{"compound": "zinc-blende AlAs", "space_group": "F-43m", "system": "interstitial H, charge +1, atom: As with 1 H at 1.54 Å and 3 Al at 2.48 Å, 1.5 Å from the defect", "method": "DFT (r2SCAN)", "QTAIM atomic charge of As in the ground state [e]": -1.06, "change in As Bader charge relative to the perfect crystal [e]": 0.93}
{"compound": "zinc blende gallium arsenide", "system": "Hᵢ, defect charge of +1", "method": "DFT (r2SCAN)", "Bader effective charge of an individual As atom at a distance of 1.5 Å from the defect center [e]": -0.22, "Bader effective charge of an individual Ga atom at a distance of 1.9 Å from the defect center [e]": 0.66, "average partial charge from Bader analysis of 3 gallium atoms 3.2 Å away from the defect center [e]": 0.66, "average partial charge from Bader analysis of 3 arsenic atoms 3.2 Å away from the defect center [e]": -0.66, "average partial charge from Bader analysis of 6 arsenic atoms 4.2 Å away from the defect center [e]": -0.66, "average partial charge from Bader analysis of 4 gallium atoms 4.2 Å away from the defect center [e]": 0.67}
{"compound": "gaseous triethylarsine (AsEt3)", "system": "As atom (bonded to 3 C), free molecule", "method": "r2SCAN on r2SCAN+rVV10 geometries", "Q_Bader of As (ground state) [e]": 0.76, "Bader charge on As in the core-hole state, including the charge of the hole [e]": 0.55}
{"compound": "hexagonal aluminum nitride", "space_group": "P6₃mc, No. 186", "system": "decohesion at a (10-10) layer of arsenic atoms substituting for nitrogen, wurtzite (B4), planar density of As: 1.62 at./nm² (1 per 4 planar primitive cells), electrically neutral cell, cut through the 1.79 Å interlayer gap, termination: Al and N on both sides, As on the relaxed post-cleavage surface", "method": "DFT (r2SCAN)", "QTAIM atomic charge q(As) [e]": -2.03, "minimum As-Al distance [Å]": 2.317, "signed perpendicular distance Δz of As above the outermost atom of the host [Å]": 1.03}